First-principles data

## LiSr$_{2}$SiB$_{3}$O$_{9}$ [P6$_{3}$/m, #176]
DD-r2SCANH with spin-orbit coupling results
computed E$_{gap}$: 8.60 eV